| compound | symmetry | case | method | result |
|---|---|---|---|---|
| tetragonal ZrW3Ge2 | No. 107 | - | PBEsol | bulk modulus 155 GPa |
| tetragonal PtCu2Al | No. 119 | - | PBEsol | calculated band gap 0.0 eV |
| tetragonal BeAgAuGeO4 | No. 82 | - | PBEsol | volume 12 Å³/atom |
| hexagonal NaAlBiH | No. 186 | - | WC | hole mass (harmonic mean over directions) 0.140 m_e |
| LaPdHgGa2 | I-4m2 | - | SevenNet-l3i5 (machine-learned potential) | elastic constant C44 12.18 GPa; Poisson's ratio (Hill average) 0.423; longitudinal speed of sound in a polycrystal 3.308 km/s; transverse speed of sound in a polycrystal 1.207 km/s; elastic Debye temperature 147.2 K |
| ScAuS2 | R3m | - | r2SCAN | formation energy -1.3 eV/atom |
| rhombohedral GaAlP2 | No. 166 | +1% biaxial strain in the (0001) plane | GFN1-xTB (tight binding) | energy relative to the unstrained cell 1.392 meV/atom; mean in-plane stress, positive in tension 0.940 GPa |
| tetragonal KGaSe2 | No. 140 | - | PBEsol | static dielectric constant 9 |